DFT results

crystal & case & functional & remark & result \\
\hline
low-density a-InGaZnO4 containing one V_O, ρ = 5.24 g cm⁻³ & site average & DD-PBE0 + transition-state theory with r2SCAN prefactors & a learned potential made the glass; not checked against measurements & log10 of the lowest-barrier hop's rate per second (charge +2, the vacancy moves, at 100 °C) 3.1; log10 of the lowest-barrier hop's rate per second (charge +2, the vacancy moves, at 250 °C) 6.0; log10 of the lowest-barrier hop's rate per second (charge +2, the vacancy moves, at 400 °C) 7.6 \\
amorphous indium zinc oxide (In:Zn = 2:1 in atomic ratio) with interstitial hydrogen & site average & HSE06 (relaxed in HSE06) + transition-state theory with r2SCAN prefactors & a learned potential made the glass; not checked against measurements & log10 of the lowest-barrier hop's rate per second (charge +1, the proton moves to another O, at 100 °C) 4.6; log10 of the lowest-barrier hop's rate per second (charge +1, the proton moves to another O, at 250 °C) 7.0; log10 of the lowest-barrier hop's rate per second (charge +1, the proton moves to another O, at 400 °C) 8.2 \\
V_O in a-In-Zn-O (In:Zn = 1:2) & site average & DD-PBE0 + transition-state theory with r2SCAN prefactors & a learned potential made the glass; not checked against measurements; only 11 of 28 sites gave a value; in r2SCAN it would probably ionise first at most sites; a larger cell would probably lower r2SCAN's barrier at most sites & log10 of the lowest-barrier hop's rate per second (charge 0, the vacancy moves, at 100 °C) -10.5; log10 of the lowest-barrier hop's rate per second (charge 0, the vacancy moves, at 250 °C) -3.5; log10 of the lowest-barrier hop's rate per second (charge 0, the vacancy moves, at 400 °C) 0.4 \\
an O vacancy holding two H in amorphous Ga2O3 & mean over sites & HSE06 + transition-state theory with r2SCAN prefactors & a learned potential made the glass; not checked against measurements & log10 of the lowest-barrier hop's rate per second (charge 0, from two H on metals to one H on metal and a hydroxyl, at 100 °C) -4.2; log10 of the lowest-barrier hop's rate per second (charge 0, from two H on metals to one H on metal and a hydroxyl, at 250 °C) 0.8; log10 of the lowest-barrier hop's rate per second (charge 0, from two H on metals to one H on metal and a hydroxyl, at 400 °C) 3.6 \\
hydrogen interstitial defect in amorphous In-Ga-Zn oxide of metal composition In:Ga:Zn = 5:1:6 & site average & DD-PBE0 + transition-state theory with r2SCAN prefactors & a learned potential made the glass; not checked against measurements; only 8 of 28 sites gave a value; in r2SCAN it would probably ionise first at some sites; a larger cell would probably lower r2SCAN's barrier at most sites & log10 of the lowest-barrier hop's rate per second (charge -1, from H on metal to a hydroxyl, at 100 °C) -2.6; log10 of the lowest-barrier hop's rate per second (charge -1, from H on metal to a hydroxyl, at 250 °C) 1.9; log10 of the lowest-barrier hop's rate per second (charge -1, from H on metal to a hydroxyl, at 400 °C) 4.4 \\
amorphous indium gallium oxide (In:Ga = 1:2 in atomic ratio) with interstitial hydrogen & site average & HSE06 (relaxed in HSE06) + transition-state theory with r2SCAN prefactors & a learned potential made the glass; not checked against measurements & log10 of the lowest-barrier hop's rate per second (charge +1, the proton moves to another O, at 100 °C) 3.8; log10 of the lowest-barrier hop's rate per second (charge +1, the proton moves to another O, at 250 °C) 6.0; log10 of the lowest-barrier hop's rate per second (charge +1, the proton moves to another O, at 400 °C) 7.6 \\
O vacancy with two H inside, in amorphous InZnO (cation ratio In:Zn = 1:1) & site average & HSE06 + transition-state theory with r2SCAN prefactors & a learned potential made the glass; not checked against measurements; a larger cell would probably lower r2SCAN's barrier at most sites & log10 of the lowest-barrier hop's rate per second (charge 0, from two H on metals to one H on metal and a hydroxyl, at 100 °C) -0.3; log10 of the lowest-barrier hop's rate per second (charge 0, from two H on metals to one H on metal and a hydroxyl, at 250 °C) 3.4; log10 of the lowest-barrier hop's rate per second (charge 0, from two H on metals to one H on metal and a hydroxyl, at 400 °C) 5.6 \\
molecular H2 trapped interstitially in an amorphous In/Ga/Zn oxide, In:Ga:Zn = 2:1:1 & mean over sites beside voids & HSE06 (relaxed in HSE06) + transition-state theory with r2SCAN prefactors & a learned potential made the glass; not checked against measurements & log10 of the lowest-barrier hop's rate per second (charge 0, H2 moves to another place, at 100 °C) -0.7; log10 of the lowest-barrier hop's rate per second (charge 0, H2 moves to another place, at 250 °C) 3.2; log10 of the lowest-barrier hop's rate per second (charge 0, H2 moves to another place, at 400 °C) 5.3 \\
an interstitial H2 molecule in amorphous Ga-Zn oxide (Ga:Zn = 1:5) & mean over sites beside voids & HSE06 + transition-state theory with r2SCAN prefactors & a learned potential made the glass; not checked against measurements & log10 of the lowest-barrier hop's rate per second (charge 0, from H2 to one H on metal and a hydroxyl, at 100 °C) 5.6; log10 of the lowest-barrier hop's rate per second (charge 0, from H2 to one H on metal and a hydroxyl, at 250 °C) 7.4; log10 of the lowest-barrier hop's rate per second (charge 0, from H2 to one H on metal and a hydroxyl, at 400 °C) 8.4 \\
V_O containing one H in amorphous In_1Ga_1Zn_4O_x & site average & HSE06 + transition-state theory with r2SCAN prefactors & a learned potential made the glass; not checked against measurements; in r2SCAN it would probably ionise first at some sites & log10 of the lowest-barrier hop's rate per second (charge +1, from H on metal to a hydroxyl, at 100 °C) -3.7; log10 of the lowest-barrier hop's rate per second (charge +1, from H on metal to a hydroxyl, at 250 °C) 1.1; log10 of the lowest-barrier hop's rate per second (charge +1, from H on metal to a hydroxyl, at 400 °C) 3.8 \\
hydrogen interstitial defect in amorphous In-Ga-Zn oxide of metal composition In:Ga:Zn = 10:1:1 & site average & HSE06 + transition-state theory with r2SCAN prefactors & a learned potential made the glass; not checked against measurements & log10 of the lowest-barrier hop's rate per second (charge +1, the proton moves to another O, at 100 °C) 4.8; log10 of the lowest-barrier hop's rate per second (charge +1, the proton moves to another O, at 250 °C) 7.2; log10 of the lowest-barrier hop's rate per second (charge +1, the proton moves to another O, at 400 °C) 8.5 \\
interstitial H in amorphous In-Ga oxide (In:Ga = 1:5) & mean over sites & HSE06 (relaxed in HSE06) + transition-state theory with r2SCAN prefactors & a learned potential made the glass; not checked against measurements; a larger cell would probably lower r2SCAN's barrier at some sites & log10 of the lowest-barrier hop's rate per second (charge -1, from H on metal to a hydroxyl, at 100 °C) -2.1; log10 of the lowest-barrier hop's rate per second (charge -1, from H on metal to a hydroxyl, at 250 °C) 2.3; log10 of the lowest-barrier hop's rate per second (charge -1, from H on metal to a hydroxyl, at 400 °C) 4.9 \\
O vacancy with two H inside, in amorphous GaZnO (cation ratio Ga:Zn = 5:1) & site average & HSE06 (relaxed in HSE06) + transition-state theory with r2SCAN prefactors & a learned potential made the glass; not checked against measurements & log10 of the lowest-barrier hop's rate per second (charge 0, from two H on metals to H2, at 100 °C) -6.0; log10 of the lowest-barrier hop's rate per second (charge 0, from two H on metals to H2, at 250 °C) -0.6; log10 of the lowest-barrier hop's rate per second (charge 0, from two H on metals to H2, at 400 °C) 2.5 \\
an O vacancy in amorphous In-Ga-Zn oxide (In:Ga:Zn = 3:1:2) & mean over sites & DD-PBE0 + transition-state theory with r2SCAN prefactors & a learned potential made the glass; not checked against measurements & log10 of the lowest-barrier hop's rate per second (charge +2, the vacancy moves, at 100 °C) 4.0; log10 of the lowest-barrier hop's rate per second (charge +2, the vacancy moves, at 250 °C) 6.5; log10 of the lowest-barrier hop's rate per second (charge +2, the vacancy moves, at 400 °C) 8.0 \\
interstitial H in amorphous In-Ga-Zn oxide (In:Ga:Zn = 1:1:2) & mean over sites & HSE06 (relaxed in HSE06) + transition-state theory with r2SCAN prefactors & a learned potential made the glass; not checked against measurements; only 11 of 32 sites gave a value; in r2SCAN it would probably ionise first at some sites; a larger cell would probably lower r2SCAN's barrier at most sites & log10 of the lowest-barrier hop's rate per second (charge -1, from H on metal to a hydroxyl, at 100 °C) -2.6; log10 of the lowest-barrier hop's rate per second (charge -1, from H on metal to a hydroxyl, at 250 °C) 2.0; log10 of the lowest-barrier hop's rate per second (charge -1, from H on metal to a hydroxyl, at 400 °C) 4.5 \\
V_O containing one H in amorphous In_4Ga_2Zn_3O_x & site average & r2SCAN + transition-state theory & a learned potential made the glass; not checked against measurements; in r2SCAN it would probably ionise first at some sites & log10 of the lowest-barrier hop's rate per second (charge +1, from H on metal to a hydroxyl, at 100 °C) -0.4; log10 of the lowest-barrier hop's rate per second (charge +1, from H on metal to a hydroxyl, at 250 °C) 3.5; log10 of the lowest-barrier hop's rate per second (charge +1, from H on metal to a hydroxyl, at 400 °C) 5.7 \\